Calculated properties

With r²SCAN+rVV10, we obtain for the reaction P-O + HCl → P-Cl + H-O of one molecule with one P-O bond in BPSG (Si₂₈B₆P₄O₇₅ model, Si:B:P = 14:3:2) (at the top of the reaction barrier for one typical bond of 1.56 Å, first shell of 4 O around the attacked P and 1 P + 1 Si around the departing O, whose bond angle is 147°) (remark: the glass is a bond-switching model) a P···O separation of the attacked centre and the leaving atom of 1.99 Å, an internuclear distance r between the attacked phosphorus and the chlorine of the attacking molecule of 2.46 Å, a distance between the attacking molecule's chlorine and the transferring hydrogen of 1.81 Å and a distance d(O–H) between the leaving and transferred atoms of 1.02 Å.